{"compound": "elemental magnesium(011̄2) surface", "space_group": "P6₃/mmc", "system": "16.9 Å slab, relaxed in the 1×1 cell, cut between atomic planes 0.63 Å apart, for the Mg atom 1.16 Å below the outermost atom", "method": "r²SCAN", "outward relaxation relative to the bulk-terminated position [Å]": 0.02, "magnitude of the lateral shift from the unrelaxed bulk position [Å]": 0.01, "d_min(Mg-Mg) [Å]": 3.083}
{"compound": "an O vacancy with added S near the interface of amorphous SiO2 on amorphous InGaZnO4 (model 2)", "system": "1.3 Å into the amorphous InGaZnO4 from interface 2", "method": "r²SCAN", "remark": "one site in one model; the glass itself may hold the carrier; the passivant doesn't stay bonded at the defect; includes a wider rearrangement of the stack; an unsure charge correction; its depth differs with its charge; the same calculation in HSE06 missed its lab check", "defect level (+6/+4) above EV of a-InGaZnO₄ [eV]": 0.89}
{"compound": "AlCl₃ on Al-terminated Al₃Ti(110) with 17.1 preadsorbed Al atoms per nm²", "system": "1.4 nm² cell", "method": "r2SCAN+rVV10//rev-vdW-DF2", "remark": "the same calculation in rev-vdW-DF2 missed its lab check on clean surfaces; the surface itself rearranges", "E_ads (negative if bound) [eV]": -1.17, "change in E_ads with respect to the pristine surface (positive = less strongly bound) [eV]": 0.97}
{"compound": "H⁺ release from aqueous [LaF₂(H₂O)₆]⁺ to form dissolved [LaF₂(OH)(H₂O)₅]", "method": "PBE0-D3(BJ)/SMD//B3LYP-D4 with no outer waters and a literature proton hydration energy", "remark": "the same calculation in ωB97M-V/SMD missed its lab check; the method's mean absolute error on like measurements is 4.1 log units", "pKa value at 25 °C": 17.1}